shorted thin-film capacitor of wurtzite-structured Al0.67Sc0.33N(0001) with Ti-terminated TiN(111) as top and bottom electrodes, 8 cation planes thick, ordered alloy with zigzag chains of the rarer cation, rock-salt TiN strained to fit the film, single domain, with Al in place of the metal of the electrode's first plane at its top interface, polarized toward the top interface, at the interface that the polarization points away from / r2SCAN+rVV10 (remark: not checked against measurements; the electrode is strained by up to 5.6%) / areal density of contacts from the film's Sc to the electrode's Ti: 14.5 per nm² / shortest length of contacts from the film's Sc to the electrode's Ti: 2.69 Å / mean length of contacts from the film's Sc to the electrode's Ti: 3.18 Å